Simulation summary

A surface Ru atom (bonded to 9 Ru; level with the surface's top heavy atom; one of 16 alike) of bare Ru(0001) was studied in r2SCAN ΔSCF on r2SCAN+rVV10 geometries, where its Fermi-referenced Ru 3d5/2 XPS binding energy calibrated to a single measured peak equals 279.65 eV, its E<sub>B</sub>(Ru 3d5/2) − E<sub>B</sub>(substrate Ru 3d5/2) equals -0.34 eV, its Ru 3d5/2 XPS shift due to initial-state effects, measured from the substrate's own peak equals -0.27 eV and its final-state term of ΔE<sub>B</sub>(Ru 3d5/2) relative to the substrate peak equals -0.07 eV.